First-principles data

binary-encounter-Bethe (BEB) theory on G0W0 levels//ωB97X-D3(BJ) predicts that gaseous CrH2 (name: chromium dihydride) (remark: not checked against measurements) has a 10 eV total electron ionisation (EI) cross-section of 0.0686 Å², a 12 eV total electron ionisation (EI) cross-section of 0.648 Å², a 15 eV total electron ionisation (EI) cross-section of 1.64 Å², a 20 eV total electron ionisation (EI) cross-section of 2.90 Å², a 30 eV total electron ionisation (EI) cross-section of 4.31 Å² and a 50 eV total electron ionisation (EI) cross-section of 5.27 Å². ωB97X-D3(BJ) predicts that the transition state of the gas-phase protolysis MoH2(EtCp)2 + HCl → MoH(EtCp)2Cl + H2 (singlet path) has an imaginary frequency magnitude of 645 1/cm, an additional inter-reactant Mo–H bond distance of 2.39 Å, a bond order (Mayer) of the additional Mo···H bonding interaction between the reactants of 0.16 and a net Hirshfeld charge on the first reactant moiety of 0.56 e. r2SCAN on HSE06 geometries predicts that a pair made of a Zr substitutional on Hf and an O vacancy in ferroelectric orthorhombic HfO2 (charge -1, spin 1/2, on the O site with 4 Hf at a mean 2.18 Å, about C1 symmetry, nucleus: O with 2 Hf at 2.01 to 2.08 Å and 1 Zr at 2.21 Å, 2.21 Å from the atom with the most spin) (remark: the electron may be partly the host's own) has an oxygen-17 quadrupole coupling constant (QCC) of 1.73 MHz and a net spin within the atom's Voronoi cell of 0.053 electrons. rev-vdW-DF2//r2SCAN+rVV10 predicts that the reaction Y-O-H* + Sn(NMe2)4 → Y-O-Sn(NMe2)3* + HNMe2 (next cycle's ligand exchange; following O-H* + YCp3 → O-Y(C5H5)2* + CpH and then O-Y(C5H5)2* + H2O → O-Y(C5H5)(OH)* + CpH and then O-Y(C5H5)(OH)* + H2O → O-Y(OH)2* + CpH; the grafted Y is bonded to three O and one OH of the surface) on α-cristobalite SiO2(101) surface with 4.9 single silanol groups/nm² (simulation box cross-sectional area: 1.63 nm2) (remark: r2SCAN+rVV10 missed its lab check on barriers; a barrierless path may exist; a surface group had already gained or lost an atom, unlike in the equation; the starting fragment isn't quite the equation's) has a forward barrier from the adsorbed state of 0.26 eV, a ΔE_TS (vs. separated reactants) of -1.46 eV, an activation barrier for the reverse reaction, starting from the adsorbed products of 1.02 eV and an overall barrier E_b (biggest climb from any state to a downstream state, up to and including desorption) of 0.98 eV. transition-state theory with Eckart tunneling on r2SCAN-D4//ωB97X-D3(BJ) predicts that the homogeneous gas-phase protolytic reaction between SiF4 and CH3C(O)OH producing SiF3OC(CH3)(O) and HF (remark: the same calculation in ωB97M-V missed its lab check on rates; part of the path wasn't followed, so the barrier may be higher) has a log10 of the bimolecular rate constant in cm³/(molecule·s) at 100 °C (high-pressure limit) of -18.6, a log10 of the bimolecular rate constant in cm³/(molecule·s) at 200 °C (high-pressure limit) of -17.7, a log10 of the bimolecular rate constant in cm³/(molecule·s) at 300 °C (high-pressure limit) of -17.0 and a log10 of the bimolecular rate constant in cm³/(molecule·s) at 400 °C (high-pressure limit) of -16.6. ωB97M-V//r2SCAN+rVV10 predicts that NF3 on rutile SnO2(110) with a fluorinated surface of 4.7 terminal and 4.7 bridging F per nm² (associative (non-dissociative) adsorption at 0.78 nm⁻²) (remark: not checked against measurements; depends on the slab's thickness) has an adsorption energy, negative when adsorption is favourable of -0.22 eV. PBEsol on HSE06 geometries gives a pair made of a Ca substitutional on Ga and a Sc substitutional on Ga in GaN (charge +1, spin 1, about Cs symmetry, nucleus: Ga with 4 N at 1.91 to 1.99 Å, 1.99 Å from the atom with the most spin, mean of 2 alike) a C_Q(⁶⁹Ga) of 16.1 MHz and a net spin within the atom's Voronoi cell of 0.000 electrons. GGA-PBEsol predicts that layered hexagonal (held flat) GaN with Ca on 8.33% of the cation sites and Zr on 8.33% of the cation sites (clamped to the wurtzite phase's (0001) plane at 0% biaxial strain, one quasi-random Ga40Ca4Zr4N48 cell) (remark: not checked against measurements) has a unit-cell parameter a of 3.269 Å and a c-axis lattice constant of 5.008 Å. ωB97M-V/SMD//B3LYP-D4 predicts that the splitting of the Si–Cl bond in Si(SiH3)3–Cl (a cluster mimicking Si after halogen-based etching) on reaction with H3PO4 under aqueous conditions (3 additional explicit water molecules, 1 M etchant, associative mechanism) (remark: this method missed its lab check; rough, as its top isn't a saddle) has a ΔE‡_elec(gas) contribution to ΔG‡ (25 °C) of -89.0 kJ mol⁻¹, a continuum solvation contribution to ΔG‡ at 25 °C of 69.6 kJ mol⁻¹, a zero-point energy contribution to the Gibbs free energy of activation at 25 °C of 8.9 kJ mol⁻¹, a ΔH‡_thermal (25 °C, excl. ZPE) of -4.5 kJ mol⁻¹ and an entropic contribution (−TΔS‡) to the Gibbs free energy of activation at 25 °C of 67.3 kJ mol⁻¹. PBEsol + harmonic transition-state theory on rescaled r2SCAN geometries and vibrations predicts that interstitial P diffusion in trigonal Ta2N [P-31m] (resting configuration: P substituting for N, displaced N atom pushed off its site, maximum-diffusivity direction within the (001) plane, P_P2 = 1 bar, dilute solution assumed, no compound formed) (remark: not checked against measurements; the lowest interstitial has a host atom off its site, which may take a high barrier to reach; in the undisturbed crystal it would dissolve less, bind to vacancies more strongly and perhaps move faster; one saddle of the network is mostly a move of host atoms, with an assumed prefactor; reaching this path from the most stable site may cost more) has a log10 P (permeability in atoms/m/s, T = 100 °C) of -34.1, a log10 P (permeability in atoms/m/s, T = 400 °C) of -11.3 and a log10 P (permeability in atoms/m/s, T = 800 °C) of -0.6. r2SCAN+rVV10 gives a single Mn adatom on Pt(111) under 3% of biaxial tension (remark: not checked against measurements; the slab's magnetism may be an artefact) an E_a for hopping along the fast-diffusion direction of 0.153 eV. HSE predicts that an O vacancy with added 2 F near the interface of nitrided SiO2 on the polar faces of 4H-SiC (depth 0.6 Å in the nitrided amorphous SiO2 from interface 2 with the C-face (000-1) 4H-SiC) (remark: one site in one model; its rebonding leaves an atom further out short of a bond; its depth differs with its charge; this method missed its lab check) has an isotropic hyperfine constant a_iso for C-13 on the atom carrying the most spin, charge state -1 of 77.9 MHz.